{"formula": "(11-20)-oriented 180° wall in LiTaO3 (R3c)", "case": "the Y wall, at +2% biaxial strain across the polar axis", "xc": "GGA-PBEsol", "wall width 2ξ of a tanh profile [Å]": 2.9}
{"formula": "180° ferroelectric domain wall on (100) in tetragonal BaTiO3", "case": "at -1% biaxial strain across the polar axis", "xc": "r²SCAN+rVV10", "remark": "this method missed its lab check", "wall width 2ξ of a tanh profile [Å]": 2.2}
{"formula": "180° ferroelectric domain wall on (100) in tetragonal PbTiO3", "xc": "GGA-PBEsol", "remark": "the same calculation in r2SCAN+rVV10 missed its lab check", "wall width 2ξ of a tanh profile [Å]": 2.5}